DFT results

Calculations on C12H16CaN12O16Rb2 (C2/m, No. 12) with r2SCAN+rVV10 yield a computed least direct gap of 5.10 eV.
Calculations on Sn3B3O7F (Pna21, No. 33) with HSE06 yield a computed least direct gap of 4.07 eV, a computed band gap with spin-orbit coupling of 4.02 eV and a computed least direct gap with spin-orbit coupling of 4.04 eV.
Calculations on K2Sc2TiS6 (C2/m, No. 12) with HSE06 yield a computed least direct gap of 2.25 eV and a computed band gap with spin-orbit coupling of 1.93 eV.
Calculations on C32H22F2N6NiS4 (P-1) with HSE06 yield a computed least direct gap of 2.72 eV and a computed band gap with spin-orbit coupling of 2.68 eV.
With r2SCAN+rVV10, we obtain for Rb3BP2 (C2/c, No. 15) a computed least direct gap of 2.13 eV.
With HSE06, we obtain for Li8N2Po (I41md, No. 109) a computed least direct gap of 2.75 eV, a computed band gap with spin-orbit coupling of 2.44 eV and a computed least direct gap with spin-orbit coupling of 2.44 eV.
Calculations on Cd6PdO8 (Fm-3m, No. 225) with HSE06 yield a computed least direct gap of 1.52 eV and a computed band gap with spin-orbit coupling of 1.48 eV.
With HSE06, we obtain for Cs2CuBrCl6 (I4/mmm) a computed least direct gap of 1.37 eV and a computed band gap with spin-orbit coupling of 1.29 eV.